- molybdenum(IV) selenide [#205]: HISS volume 20.8 Å³ per atom
- MgZnO2 [P4/mmm], -3% uniaxial strain along [110]: rigid-ion Morse (force field) energy relative to the unstrained cell 7.454 meV/atom, uniaxial stress, positive in tension -9.102 GPa